Computed values

We ran r²SCAN+rVV10 on a C dangling bond back-bonded to three Si atoms near the interface of SiO2 on the polar faces of 4H-SiC (model 4) (0.8 Å into the 4H-SiC from interface 2, the C face, (000-1), of 4H-SiC against SiO2, total charge 0, reaction: C• + H2 → C-H + H) (remark: one path at one site in one model; the same calculation in HSE06 missed its lab check) and found that its E_a (forward) is 0.61 eV, its barrier height for the reverse reaction is 0.56 eV and its reaction energy ΔE_r (E_FS − E_IS) is 0.05 eV.